## NiSi (space group Pnma), unsupported (001) film with a thickness of 1.11 nm, made, 16 atomic layers, both faces Si-terminated and cut 0.59 Å above the next Ni layer, 300 K, current along [010], by projection on atomic spheres
DFT-r2SCAN results
G_layer/G_total (ballistic, layer 13 from the top, Si): 2.1 %
G_layer/G_total (ballistic, layer 14 from the top, Ni): 10.4 %
G_layer/G_total (ballistic, layer 15 from the top, Ni): 12.2 %
G_layer/G_total (ballistic, layer 16 from the top, Si): 4.9 %

## TiSi2 (space group Fddd), unsupported (010) film with a thickness of 0.62 nm, made, with a the shortest axis and c the longest, 9 atomic layers, both faces Si-terminated and cut 0.72 Å above the next Ti layer, with 4.9 Cl atoms/nm² adsorbed in an ordered layer on the top face, 300 K, current along [100], by projection on atomic spheres
DFT-r2SCAN results
G_ads/G_total (ballistic, adsorbed Cl): 1.8 %
G_layer/G_total (ballistic, layer 1 from the top, Si): 2.4 %
G_layer/G_total (ballistic, layer 2 from the top, Ti): 25.7 %
G_layer/G_total (ballistic, layer 3 from the top, Si): 2.8 %
G_layer/G_total (ballistic, layer 4 from the top, Si): 1.7 %
G_layer/G_total (ballistic, layer 5 from the top, Ti): 22.1 %

## CoSi (space group P213), free-standing 0.66 nm thick (100) film, 12 atomic layers, both faces Co/Si-terminated and cut 1.32 Å above the next Co/Si layer, 300 K, current along the less conductive in-plane <100> axis, by projection on atomic spheres
DFT-r2SCAN results
remark: magnetic here, unlike the bulk, perhaps spuriously; functionals differ widely on its moments
G_layer/G_total (ballistic, layer 1 from the top, Si): 2.8 %
G_layer/G_total (ballistic, layer 2 from the top, Co): 13.9 %
G_layer/G_total (ballistic, layer 3 from the top, Co): 14.0 %
G_layer/G_total (ballistic, layer 4 from the top, Si): 1.3 %
G_layer/G_total (ballistic, layer 5 from the top, Si): 1.2 %
G_layer/G_total (ballistic, layer 6 from the top, Co): 13.2 %

## AlPt (space group P213), unsupported (100) film with a thickness of 1.22 nm, made, 10 atomic layers, both faces Al/Pt-terminated and cut 0.92 Å above the next Al/Pt layer, 300 K, current along the more conductive in-plane <100> axis, by projection on atomic spheres
DFT-r2SCAN results
relative contribution of atomic layer 1 from the top (aluminum and platinum) to the ballistic conductance: 12.0 %
relative contribution of atomic layer 2 from the top (aluminum and platinum) to the ballistic conductance: 11.9 %
relative contribution of atomic layer 3 from the top (aluminum and platinum) to the ballistic conductance: 7.3 %
relative contribution of atomic layer 4 from the top (aluminum and platinum) to the ballistic conductance: 8.6 %
relative contribution of atomic layer 5 from the top (aluminum and platinum) to the ballistic conductance: 7.2 %
relative contribution of atomic layer 6 from the top (aluminum and platinum) to the ballistic conductance: 8.3 %